| Formula | System | Theory | min. nonbonded d(O···Si), O in adsorbate, Si in surface [Å] | Maximum change in C–O bond length upon adsorption [Å] | Maximum change in O–H bond length upon adsorption [Å] | Largest change in C–C bond distance upon adsorption [Å] |
|---|---|---|---|---|---|---|
| acetic acid adsorbed on Si(100)-(2×1), with one Cl on each dimer atom | coverage 0.85 per nm², intact | r2SCAN+rVV10 | 3.04 | -0.019 | 0.003 | -0.003 |